orthorhombic IrZr2 (space group No. 62)
functional: r2SCAN meta-GGA
unscreened plasma energy of free electrons: 3.18 eV
least unscreened plasma energy over polarisations: 2.86 eV
lowest plasmon: 14.47 eV
sunlight absorbed by an opaque piece: 47 %
daylight through a 10 nm film: 25 %
width of hyperbolic range: 0.00 eV

Tutton salt K2Ni(SeO4)2·6H2O
functional: r²SCAN+U
electron mass (along a): 0.61 m_e
electron mass (normal to the ab plane): 0.63 m_e
electron mass (along b): 0.65 m_e

monoclinic Au3Ca2Ge2 (space group No. 12)
functional: r2SCAN meta-GGA
field gradient Vzz (Ca): 0.61 ×10²¹ V/m²
field gradient's asymmetry (Ca): 0.96
quadrupole coupling size (Ca): 0.602 MHz
highest NQR line (Ca): 0.116 MHz
field gradient Vzz (Ge): -9.15 ×10²¹ V/m²
field gradient's asymmetry (Ge): 0.54

trigonal As2Ni3Y (space group No. 164)
functional: r2SCAN meta-GGA
states at the Fermi level: 0.54 per eV per atom

orthorhombic CrIS (space group No. 59)
functional: r²SCAN+rVV10
sizes of spin moments (with spin-orbit coupling, Cr): 2.80 μB
net spin moment (with spin-orbit coupling): 3.00 μB per formula unit

tetragonal AgGa2SrZn (space group No. 119)
functional: r2SCAN meta-GGA
electrons per atom (filled shells, Ga 4p): 2.9
band centre from the Fermi level (filled shells, Ga 4p): -2.31 eV

tetragonal Ni2PdZr2 (space group No. 127)
functional: r2SCAN meta-GGA
interband ε2 (3 eV): 18
interband ε2 (5 eV): 9.2

TaNi9Ga2 (space group P4/mmm)
functional: r2SCAN meta-GGA
permittivity at 633 nm (ε1): -11
permittivity at 633 nm (ε2): 26

triclinic F2LiMnO8P2V (space group No. 1)
functional: HSE06 hybrid DFT
calculated least direct gap: 3.11 eV

orthorhombic Ga3Rh2Y (space group No. 63)
functional: r2SCAN meta-GGA
width of hyperbolic range: 0.00 eV
mean interband ε2 from 800 to 2500 nm: 34

FeNi3Rh (space group Cmcm)
functional: r2SCAN meta-GGA
nearest neighbours (Ni–Ni): 2.45 Å
nearest neighbours (Fe–Ni): 2.47 Å
nearest neighbours (Fe–Rh): 2.54 Å

rhombohedral BaCu2Zn (space group No. 166)
functional: r2SCAN meta-GGA
width of hyperbolic range: 0.00 eV
mean interband ε2 from 800 to 2500 nm: 27